Calculated properties

At the HSE06 ΔSCF on r2SCAN geometries level, an O atom (neighbours Ga at 1.86 Å (which has 4 O), Ga at 1.92 Å (5 O), In at 2.09 Å (4 O); 2.96 Å from the defect) at an O vacancy holding one H (charge +1; as H on metal; the missing O was bonded to 2 In and 2 Zn; nearest metals Zn at 1.7 Å, In at 2.3 Å, Zn at 2.4 Å, In at 2.8 Å and Zn at 4.3 Å) in low-density a-InGaZnO4 model with ρ = 5.24 g·cm⁻³ (remark: not checked against measurements; a learned potential made the glass; includes a lasting rearrangement of the glass; without the cell's charged background, about 0.2 eV higher per unit of positive charge) shows an O 1s chemical shift in binding energy, referenced to the average of all O sites in the defect-free film of -0.26 eV.